Calculated properties

C15 YPt2; r2SCAN; bare conduction-electron plasma energy E_p: 3.73 eV; energy of the lowest-lying plasmon: 12.03 eV; solar absorptivity of the opaque material: 40 %; T_lum (film thickness 10 nm): 12 %; average interband contribution to Im(ε) in the 800–2500 nm range: 40
TaNiCuAl in F-43m; r2SCAN; bare conduction-electron plasma energy E_p: 4.76 eV; energy of the lowest-lying plasmon: 17.06 eV; interband threshold energy E_ib: 0.35 eV; solar absorptivity of the opaque material: 48 %; T_lum (film thickness 10 nm): 26 %; average interband contribution to Im(ε) in the 800–2500 nm range: 21